Formula & Symmetry & System & Method & Remark & Result \\
\hline
Ge$_4$Se$_3$S & P$\bar{1}$ & As$_\text{i}$ defect, an ordered alloy, with the pure elements as reservoirs & HSE06 & a lower state may be missing; not checked against measurements & formation energy ΔE$_f$ with the Fermi level at the center of the bandgap 1.40 eV; ground-state defect charge for E$_F$ − E$_V$ = E$_g$/2 -1 e; defect formation energy of the +3 charge state for E$_F$ at the valence band edge 1.20 eV; defect formation energy of the +1 charge state for E$_F$ at the valence band edge 1.60 eV; defect formation energy of the -1 charge state for E$_F$ at the valence band edge 2.13 eV \\
rhombohedral LaAlO$_3$ & R$\bar{3}$c & Sn$_\text{La}$ defect, with the pure elements as reservoirs & r2SCAN with HSE06 band edges & not checked against measurements & formation energy ΔE$_f$ with the Fermi level at the center of the bandgap 7.36 eV; ground-state defect charge for E$_F$ − E$_V$ = E$_g$/2 -1 e \\
aluminum arsenide (AlAs) & - & Fe$_\text{i}$ defect, with the pure elements as reservoirs & r2SCAN with HSE06 band edges & a lower state may be missing; not checked against measurements & formation energy ΔE$_f$ with the Fermi level at the center of the bandgap 2.12 eV; ground-state defect charge for E$_F$ − E$_V$ = E$_g$/2 1 e \\
zinc blende GeSi & - & K$_\text{Ge}$ defect, with the pure elements as reservoirs & HSE06 & not converged with the cell's size; not checked against measurements & formation energy ΔE$_f$ with the Fermi level at the center of the bandgap 5.08 eV; ground-state defect charge for E$_F$ − E$_V$ = E$_g$/2 -1 e; defect formation energy of the -1 charge state for E$_F$ at the valence band edge 5.63 eV \\
anatase TiO2 & I41/amd & Na on Ti's site, with the pure elements as reservoirs & rev-vdW-DF2 with HSE06 band edges & not checked against measurements & formation energy ΔE$_f$ with the Fermi level at the center of the bandgap 8.23 eV; ground-state defect charge for E$_F$ − E$_V$ = E$_g$/2 -3 e \\
YAl3N4 & Cm & interstitial F, an ordered alloy, with the pure elements as reservoirs & r2SCAN with HSE06 band edges & a lower state may be missing; not checked against measurements & formation energy ΔE$_f$ with the Fermi level at the center of the bandgap -2.48 eV; ground-state defect charge for E$_F$ − E$_V$ = E$_g$/2 -1 e \\
lead zirconium titanium oxide (Pb$_2$ZrTiO$_6$) & R3m & Al$_\text{Ti}$ defect, with the pure elements as reservoirs & r2SCAN with HSE06 band edges & not checked against measurements & formation energy ΔE$_f$ with the Fermi level at the center of the bandgap 1.46 eV; ground-state defect charge for E$_F$ − E$_V$ = E$_g$/2 -1 e \\
indium aluminum nitride (InAl$_7$N$_8$) & Cm & Mg$_\text{i}$ defect, an ordered alloy, with the pure elements as reservoirs & rev-vdW-DF2 with HSE06 band edges & a lower state may be missing; not checked against measurements & formation energy ΔE$_f$ with the Fermi level at the center of the bandgap 2.75 eV; ground-state defect charge for E$_F$ − E$_V$ = E$_g$/2 2 e \\
alpha-AlF3 & R-3c & interstitial Mg, with the pure elements as reservoirs & HSE06 & a lower state may be missing; not checked against measurements & formation energy ΔE$_f$ with the Fermi level at the center of the bandgap -1.41 eV; ground-state defect charge for E$_F$ − E$_V$ = E$_g$/2 2 e; defect formation energy of the +2 charge state for E$_F$ at the valence band edge -11.94 eV \\
cristobalite-like GeSe$_2$ & I$\bar{4}$2d & Sb$_\text{Se}$ defect, with the pure elements as reservoirs & rev-vdW-DF2 with HSE06 band edges & not checked against measurements & formation energy ΔE$_f$ with the Fermi level at the center of the bandgap 1.22 eV; ground-state defect charge for E$_F$ − E$_V$ = E$_g$/2 0.00 e \\
2H-WS$_2$ & P6$_3$/mmc & Na$_\text{W}$ defect, with the pure elements as reservoirs & rev-vdW-DF2 with HSE06 band edges & not checked against measurements & formation energy ΔE$_f$ with the Fermi level at the center of the bandgap 4.62 eV; ground-state defect charge for E$_F$ − E$_V$ = E$_g$/2 -1 e \\
2H-MoS2 & P63/mmc & interstitial W, with the pure elements as reservoirs & HSE06 & a lower state may be missing; a hybrid suits this metal reservoir poorly; not checked against measurements & formation energy ΔE$_f$ with the Fermi level at the center of the bandgap 5.19 eV; ground-state defect charge for E$_F$ − E$_V$ = E$_g$/2 2 e; defect formation energy of the +3 charge state for E$_F$ at the valence band edge 3.36 eV; defect formation energy of the +2 charge state for E$_F$ at the valence band edge 3.74 eV; defect formation energy of the +1 charge state for E$_F$ at the valence band edge 4.53 eV; defect formation energy of the 0 charge state for E$_F$ at the valence band edge 5.52 eV \\
wurtzite ZnO & P63mc & Hf on Zn's site, with the pure elements as reservoirs & rev-vdW-DF2 with HSE06 band edges & not checked against measurements & formation energy ΔE$_f$ with the Fermi level at the center of the bandgap -5.31 eV; ground-state defect charge for E$_F$ − E$_V$ = E$_g$/2 2 e \\
FeSi-type RuSi & P2$_1$3 & Ti$_\text{i}$ defect, with the pure elements as reservoirs & r2SCAN with HSE06 band edges & an unsure finite-size correction; a lower state may be missing; the guest may have taken a host atom's site; not checked against measurements & formation energy ΔE$_f$ with the Fermi level at the center of the bandgap 4.24 eV; ground-state defect charge for E$_F$ − E$_V$ = E$_g$/2 2 e \\
tetragonal PbTiO3 & P4mm & interstitial Ta, with the pure elements as reservoirs & r2SCAN with HSE06 band edges & a lower state may be missing; an unsure finite-size correction; the guest may have taken a host atom's site; not checked against measurements & formation energy ΔE$_f$ with the Fermi level at the center of the bandgap -1.18 eV; ground-state defect charge for E$_F$ − E$_V$ = E$_g$/2 5 e \\
gallium aluminum nitride (GaAl$_7$N$_8$) & Cm & W$_\text{Ga}$ defect, an ordered alloy, with the pure elements as reservoirs & rev-vdW-DF2 with HSE06 band edges & not checked against measurements & formation energy ΔE$_f$ with the Fermi level at the center of the bandgap 3.44 eV; ground-state defect charge for E$_F$ − E$_V$ = E$_g$/2 1 e \\
monoclinic As2Se3 & P21/c & P on As's site, on the 4e site with 3 Se neighbours at a mean 2.42 Å, with the pure elements as reservoirs & r2SCAN+rVV10 with HSE06 band edges & not checked against measurements & formation energy ΔE$_f$ with the Fermi level at the center of the bandgap 0.18 eV; ground-state defect charge for E$_F$ − E$_V$ = E$_g$/2 0.00 e \\
indium phosphide (InP) & - & Pb$_\text{In}$ defect, with the pure elements as reservoirs & r2SCAN+rVV10 with HSE06 band edges & not checked against measurements & formation energy ΔE$_f$ with the Fermi level at the center of the bandgap 1.30 eV; ground-state defect charge for E$_F$ − E$_V$ = E$_g$/2 1 e \\
cubic SrTiO$_3$ & Pm$\bar{3}$m & Ge$_\text{Sr}$ defect, with the pure elements as reservoirs & HSE06 & not checked against measurements & formation energy ΔE$_f$ with the Fermi level at the center of the bandgap 4.23 eV; ground-state defect charge for E$_F$ − E$_V$ = E$_g$/2 2 e; defect formation energy of the +2 charge state for E$_F$ at the valence band edge 0.90 eV; defect formation energy of the 0 charge state for E$_F$ at the valence band edge 5.16 eV \\
BN & F-43m & Mo on B's site, with the pure elements as reservoirs & r2SCAN with HSE06 band edges & not converged with the cell's size; not checked against measurements & formation energy ΔE$_f$ with the Fermi level at the center of the bandgap 10.41 eV; ground-state defect charge for E$_F$ − E$_V$ = E$_g$/2 1 e \\
tetragonal ZrO$_2$ & - & In$_\text{Zr}$ defect, with the pure elements as reservoirs & HSE06 & a hybrid suits this metal reservoir poorly; not checked against measurements & formation energy ΔE$_f$ with the Fermi level at the center of the bandgap 6.44 eV; ground-state defect charge for E$_F$ − E$_V$ = E$_g$/2 -1 e; defect formation energy of the -1 charge state for E$_F$ at the valence band edge 9.31 eV \\
CuAu-ordered GaAlAs$_2$ & - & Te$_\text{As}$ defect, an ordered alloy, with the pure elements as reservoirs & HSE06 & not checked against measurements & formation energy ΔE$_f$ with the Fermi level at the center of the bandgap 0.43 eV; ground-state defect charge for E$_F$ − E$_V$ = E$_g$/2 1 e; defect formation energy of the +1 charge state for E$_F$ at the valence band edge -0.50 eV \\
scandium aluminum nitride (ScAl$_7$N$_8$) & Cm & Y$_\text{Sc}$ defect, an ordered alloy, with the pure elements as reservoirs & r2SCAN with HSE06 band edges & not checked against measurements & formation energy ΔE$_f$ with the Fermi level at the center of the bandgap 1.50 eV; ground-state defect charge for E$_F$ − E$_V$ = E$_g$/2 0.00 e \\
YAG (Y3Al5O12) & Ia-3d & Cl on O's site, with the pure elements as reservoirs & HSE06 & a lower state may be missing; not checked against measurements & formation energy ΔE$_f$ with the Fermi level at the center of the bandgap 3.79 eV; ground-state defect charge for E$_F$ − E$_V$ = E$_g$/2 1 e; defect formation energy of the +1 charge state for E$_F$ at the valence band edge 0.64 eV; defect formation energy of the 0 charge state for E$_F$ at the valence band edge 6.59 eV; defect formation energy of the -1 charge state for E$_F$ at the valence band edge 12.66 eV \\
Al$_7$BN$_8$ & Cm & Mo$_\text{B}$ defect, an ordered alloy, with the pure elements as reservoirs & r2SCAN with HSE06 band edges & not checked against measurements & formation energy ΔE$_f$ with the Fermi level at the center of the bandgap 1.46 eV; ground-state defect charge for E$_F$ − E$_V$ = E$_g$/2 1 e \\
gallium phosphide (GaP) & - & Sb$_\text{P}$ defect, with the pure elements as reservoirs & HSE06 & not checked against measurements & formation energy ΔE$_f$ with the Fermi level at the center of the bandgap 1.17 eV; ground-state defect charge for E$_F$ − E$_V$ = E$_g$/2 0.00 e; defect formation energy of the 0 charge state for E$_F$ at the valence band edge 1.17 eV \\
aluminum nitride (AlN) & - & Pt$_\text{Al}$ defect, with the pure elements as reservoirs & HSE06 & a hybrid suits this metal reservoir poorly; not checked against measurements & formation energy ΔE$_f$ with the Fermi level at the center of the bandgap 7.68 eV; ground-state defect charge for E$_F$ − E$_V$ = E$_g$/2 0.00 e; defect formation energy of the +2 charge state for E$_F$ at the valence band edge 5.46 eV; defect formation energy of the +1 charge state for E$_F$ at the valence band edge 6.06 eV; defect formation energy of the 0 charge state for E$_F$ at the valence band edge 7.68 eV; defect formation energy of the -1 charge state for E$_F$ at the valence band edge 10.50 eV \\
hexagonal La2O3 & P-3m1 & Ta on La's site, with the pure elements as reservoirs & rev-vdW-DF2 with HSE06 band edges & not checked against measurements & formation energy ΔE$_f$ with the Fermi level at the center of the bandgap 1.52 eV; ground-state defect charge for E$_F$ − E$_V$ = E$_g$/2 2 e \\
monoclinic HfO$_2$ & - & Li$_\text{Hf}$ defect, with the pure elements as reservoirs & r2SCAN with HSE06 band edges & not checked against measurements & formation energy ΔE$_f$ with the Fermi level at the center of the bandgap 7.03 eV; ground-state defect charge for E$_F$ − E$_V$ = E$_g$/2 -3 e \\
cubic BAs & F-43m & interstitial Co, with the pure elements as reservoirs & rev-vdW-DF2 with HSE06 band edges & a lower state may be missing; not checked against measurements & formation energy ΔE$_f$ with the Fermi level at the center of the bandgap 3.15 eV; ground-state defect charge for E$_F$ − E$_V$ = E$_g$/2 0.00 e \\
GeSi$_3$ & P$\bar{4}$m2 & Co$_\text{Si}$ defect, an ordered alloy, on the 1c site with 4 Si neighbours at a mean 2.36 Å, with the pure elements as reservoirs & r2SCAN with HSE06 band edges & not checked against measurements & formation energy ΔE$_f$ with the Fermi level at the center of the bandgap 1.89 eV; ground-state defect charge for E$_F$ − E$_V$ = E$_g$/2 0.00 e \\
In3AlAs4 & P-43m & interstitial Co, an ordered alloy, with the pure elements as reservoirs & rev-vdW-DF2 with HSE06 band edges & a lower state may be missing; not checked against measurements & formation energy ΔE$_f$ with the Fermi level at the center of the bandgap 2.03 eV; ground-state defect charge for E$_F$ − E$_V$ = E$_g$/2 1 e \\